crystal  symmetry  theory  remark  energy of mixing from FrNa2P and FrLi2P in the Pmmn structure [meV/atom]
FrNaLiP  Pmn21  r2SCANh  doubtful: it includes the strain energy of another functional's geometry  46.60